According to r2SCAN ΔSCF, a substitutional Sr impurity at the Zr site complexed with a vacant O site (Sr(Zr)–Va(O)) in m-ZrO₂ (charge -2, on the O site with 3 Zr at 2.05 to 2.16 Å, atom: Sr with 6 O at 2.30 to 2.56 Å, part of the defect) (remark: such values missed their lab check, which had only other elements) has a Sr 3d core-level binding energy shift relative to substitutional Sr on the Zr site in charge state -2 of 0.15 eV, an initial-state contribution to the Sr 3d core-level shift relative to substitutional Sr on the Zr site in charge state -2 of 0.43 eV and a Sr 3d XPS shift due to final-state effects (referenced to strontium substituting for zirconium in the -2 charge state) of -0.28 eV.